DFT results

C$_{18}$H$_{16}$ClNO (P2$_{1}$, No. 4)
functional: r2SCAN+rVV10
electron mass (along a): 1.5 m_e
electron mass (along b): 1.7 m_e

CaPtO$_{3}$ (Pnma, No. 62)
functional: r²SCAN
hole mass (along b): 1.9 m_e
hole mass (along a): 2.8 m_e
hole mass (along c): 3.3 m_e

Cs3Ce2BiTe6 (C2/m)
functional: r2SCAN+rVV10
sizes of spin moments (with spin-orbit coupling, Ce): 1.04 μB

bismuth orthosilicate (Bi$_{4}$Si$_{3}$O$_{12}$) (I$\bar{4}$3d, No. 220)
functional: r²SCAN
electrons per atom (filled shells, Bi 6s): 1.8
band centre from the valence band top (filled shells, Bi 6s): -7.86 eV
electrons per atom (filled shells, Bi 6p): 1.3
band centre from the valence band top (filled shells, Bi 6p): -3.88 eV
electrons per atom (filled shells, Si 3p): 0.9
band centre from the valence band top (filled shells, Si 3p): -4.21 eV

YAg$_{6}$Sn$_{6}$ (Immm, No. 71)
functional: r²SCAN
reflectance (450 nm): 65 %
reflectance (550 nm): 68 %
reflectance (633 nm): 69 %
reflectance (650 nm): 70 %

CsLiZrSe$_{3}$ (P2$_{1}$/m, No. 11)
functional: r²SCAN
r2SCAN gap without the coupling: 1.38 eV

EuNiAl$_{4}$Si$_{2}$ (P4/mmm, No. 123)
functional: r²SCAN
formation energy: -0.48 eV/atom

MgZnS2 (P3m1)
functional: r²SCAN
electron density of states mass: 0.23 m_e
effective density of conduction states at 300 K: 2.8e+18 per cm³
distance to the next conduction band: 1.77 eV
hole mass: 1.4 m_e
hole density of states mass: 2.4 m_e
effective density of valence states at 300 K: 9.4e+19 per cm³

Fr$_{2}$CoO$_{3}$ (Cmcm, No. 63)
functional: r2SCAN+U shifted to the HSE06 gap
refractive index at long wavelengths: 1.96
electronic permittivity: 3.83
refractive index at 589 nm: 2.07
birefringence at long wavelengths: 0.046
birefringence at 589 nm: 0.044
Abbe number: 9.2

Zr$_{2}$BiS (R3m, No. 160)
functional: r²SCAN
resistivity times mean free path along worst axis: 16.9 ×10⁻¹⁶ Ω m²

La$_{3}$AsPO (P2$_{1}$/m, No. 11)
functional: r2SCAN+rVV10
plasma frequency: 2.13 eV
rms Fermi velocity: 3.57 ×10⁵ m/s
resistivity times mean free path: 42.5 ×10⁻¹⁶ Ω m²
lowest plasma frequency: 1.55 eV
highest plasma frequency: 2.39 eV
resistivity times mean free path along best axis: 36.6 ×10⁻¹⁶ Ω m²

CdBi$_{2}$ (I4$_{1}$22, No. 98)
functional: r2SCAN+rVV10
reflectance (450 nm): 67 %
reflectance (550 nm): 65 %
reflectance (633 nm): 63 %
reflectance (650 nm): 62 %